Computed values

* orthorhombic HfCaO$_{3}$(001) slab: the study of adsorption in HSE06 (starting from r²SCAN's structures) DFT-HSE06 adsorption energy of atomic fluorine 0.48 eV